DFT results

Within MS-B86bl, Co₂LuGe₂ [I4/mmm, No. 139] (-3% uniaxial strain along [001]) is found to have an electronic density of states near the Fermi level (within about 0.2 eV) of 0.544 states/eV per atom.
Within r2SCAN-L, osbornite (titanium mononitride) (+1.2% biaxial strain in the (111) plane) is found to have an electronic density of states near the Fermi level (within about 0.2 eV) of 0.447 states/eV per atom, a mean Fermi velocity ⟨vF⟩ of 6.635 10⁵ m/s, a strain-induced change in total energy of 4.573 meV/atom and an average in-plane stress (σxx + σyy)/2 (tensile > 0) of 6.662 GPa.
Within WC+SOC, WGe₂ (tungsten digermanide) [I4/mmm, No. 139] (+2% biaxial strain in the (001) plane) is found to have an electronic density of states near the Fermi level (within about 0.2 eV) of 0.267 states/eV per atom and a mean Fermi velocity ⟨vF⟩ of 3.948 10⁵ m/s.
InZnY₂ [Fm-3m, No. 225] was studied in vdW-DF-cx, where its electronic density of states near the Fermi level (within about 0.2 eV) equals 0.745 states/eV per atom and its mean Fermi velocity ⟨vF⟩ equals 3.159 10⁵ m/s.
Pd4S [P-421c] (+1% uniaxial strain along [110]) was studied in DFT (PBEsol), where its electronic density of states near the Fermi level (within about 0.2 eV) equals 0.516 states/eV per atom, its strain-induced change in total energy equals 0.621 meV/atom and its stress along the uniaxial loading direction (positive for tension) equals 1.358 GPa.
Ti₃NbSb₂P₂ [P3m1, No. 156] (+1.5% uniaxial strain along [0001]) was studied in DFT (PBEsol), where its electronic density of states near the Fermi level (within about 0.2 eV) equals 0.427 states/eV per atom, its strain-induced change in total energy equals 1.660 meV/atom and its stress along the uniaxial loading direction (positive for tension) equals 1.947 GPa.
delta′-Ti2N [I41/amd] (-1% biaxial strain in the (001) plane) was studied in AM05, where its electronic density of states near the Fermi level (within about 0.2 eV) equals 0.406 states/eV per atom.
Ag₃Ru₃W₂ [Amm2, No. 38] was studied in SCAN+rVV10, where its electronic density of states near the Fermi level (within about 0.2 eV) equals 0.558 states/eV per atom.
Within DFT (PBEsol), Ba₂N₂Br [C2/c, No. 15] (-0.8% uniaxial strain along [100]) is found to have an electronic density of states near the Fermi level (within about 0.2 eV) of 0.443 states/eV per atom, a strain-induced change in total energy of 0.169 meV/atom and a stress along the uniaxial loading direction (positive for tension) of -0.358 GPa.
Within LAK, Al₃CuSc₃Ge₂ [P-62m, No. 189] (remark: doubtful) is found to have an electronic density of states near the Fermi level (within about 0.2 eV) of 0.465 states/eV per atom.
PtIrGe [P-62m, No. 189] was studied in TM, where its electronic density of states near the Fermi level (within about 0.2 eV) equals 0.797 states/eV per atom.
Within DFT (PBEsol), NiPdV [P-6m2, No. 187] is found to have an electronic density of states near the Fermi level (within about 0.2 eV) of 0.801 states/eV per atom and a mean Fermi velocity ⟨vF⟩ of 3.755 10⁵ m/s.